Simulation summary

We ran r²SCAN ΔSCF on HSE06 geometries on a Ga atom (bonded to 4 N at 1.94 to 1.97 Å; 3.4 Å from the defect's centre; 3.9 Å into the GaN from the interface at the N face (000-1) of GaN) at interstitial H (charge +1; 5.2 Å into the GaN from the interface at the N face (000-1) of GaN) in a stack of SiO2 on the polar faces of GaN (remark: atoms' shifts narrowly missed their lab check; one small model of the interface) and found that its Ga 2p core-level shift relative to the mean binding energy inside defect-free GaN is 0.42 eV.
When a Ga atom (neighbours O at 1.79, 1.85, 1.88 and 1.92 Å; nearest metal Ga at 3.09 Å; 2.33 Å from the defect) at interstitial H (charge +1; as a hydroxyl; nearest metals Zn at 2.2 Å, Ga at 2.3 Å, In at 2.4 Å, In at 2.6 Å and Zn at 2.7 Å) in amorphous InGaZnO4 is calculated with r²SCAN ΔSCF (remark: not checked against measurements; a learned potential made the glass; without the cell's charged background, about 0.2 eV higher per unit of positive charge), the Ga 2p chemical shift in binding energy, referenced to the average of all Ga sites in the defect-free film is 0.63 eV.
We ran HSE06 ΔSCF on r²SCAN geometries on a Ga atom (with a share of the trapped electrons; neighbours O at 1.93, 1.93 and 1.94 Å; nearest metal Ga at 2.46 Å; 1.14 Å from the defect) at an O vacancy (charge 0; the missing O was bonded to 3 Ga; nearest metals Ga at 1.1 Å, Ga at 1.7 Å, Ga at 2.6 Å, Ga at 3.1 Å and Ga at 3.5 Å) in Ga2O3 in the amorphous phase (remark: not checked against measurements; a learned potential made the glass) and found that its Ga 2p chemical shift in binding energy, referenced to the average of all Ga sites in the defect-free film is -0.01 eV.
When a Ga atom (neighbours O at 1.81, 1.84, 1.86 and 1.91 Å; nearest metal Ga at 2.71 Å; 3.41 Å from the defect) at an O vacancy (charge +2; the missing O was bonded to 1 In and 2 Ga; nearest metals Ga at 2.1 Å, In at 2.1 Å, Ga at 2.2 Å, Ga at 2.6 Å and Ga at 3.4 Å) in amorphous In-Ga mixed oxide with a molar In-to-Ga ratio of 1:2 is calculated with HSE06 ΔSCF on r²SCAN geometries (remark: not checked against measurements; a learned potential made the glass; includes a lasting rearrangement of the glass; without the cell's charged background, about 0.2 eV higher per unit of positive charge), the Ga 2p chemical shift in binding energy, referenced to the average of all Ga sites in the defect-free film is 0.44 eV.